{"compound": "monoclinic MgV2O6 (magnesium metavanadate)", "space_group": "C2/m", "method": "PBEsol", "mean bond length between the Mg site and its 6 nearest neighbours [Å]": 2.128}
{"compound": "Sr3Mg3SeTeS4", "space_group": "C2", "method": "HSE06", "mean bond length between the Mg site and its 6 nearest neighbours [Å]": 2.789}
{"compound": "monoclinic MgMnCl4", "space_group": "P2/m", "method": "r2SCAN+rVV10", "mean bond length between the Mg site and its 6 nearest neighbours [Å]": 2.499}
{"compound": "monoclinic PbMgSn2SeS3", "space_group": "Cm", "method": "PBEsol", "mean bond length between the Mg site and its 6 nearest neighbours [Å]": 2.703}
{"compound": "Mg2Sn2HgTe5", "space_group": "Cm", "method": "PBEsol", "mean bond length between the Mg site and its 6 nearest neighbours [Å]": 2.999}
{"compound": "monoclinic PbMgSSe", "space_group": "P2/m", "method": "r2SCAN", "mean bond length between the Mg site and its 6 nearest neighbours [Å]": 2.893}
{"compound": "monoclinic MgHg4Se2Te3", "space_group": "C2/m", "method": "PBEsol", "mean bond length between the Mg site and its 6 nearest neighbours [Å]": 2.848}